First-principles data

DFT-PBE predicts that Sr2LaTaN4 (space group C2/m) has a V/N of 16 A^3/atom.
DFT-PBEsol predicts that TaNbN2 (space group C2/m) (+3% biaxial strain in (001), no Poisson relaxation) has a nearest-neighbor distance averaged over all atoms of 2.205 Å, a d_min(N–first shell) of 2.184 Å and a longest N–neighbour distance in the first coordination sphere of 2.271 Å.
DFT-PBE predicts that tetragonal dimanganese antimonide (+3% uniaxial deformation along [001]) has a lattice constant a of 3.881 Å, a c of 6.657 Å, a calculated density of 7.673 g/cc, a nearest-neighbor distance averaged over all atoms of 2.688 Å, a d_min(Sb–first shell) of 2.750 Å and a longest Sb–neighbour distance in the first coordination sphere of 2.843 Å. Measurements on unstrained Mn2Sb (C38 type, P4/nmm) find a = 4.09, c = 6.57 Å. Measurements on unstrained Mn2Sb (tetragonal, P4/nmm) find a density of 7 g/cm³ (298 K).
DFT-PBE predicts that Nb3NiZn (space group I4mm) (-1.6% uniaxial deformation along [100]) has a c of 14.80 Å, a calculated density of 8.407 g/cc, a nearest-neighbor distance averaged over all atoms of 2.717 Å, a d_min(Ni–first shell) of 2.649 Å, a longest Ni–neighbour distance in the first coordination sphere of 3.318 Å and a mean lateral strain ε_lat of 0.608 %.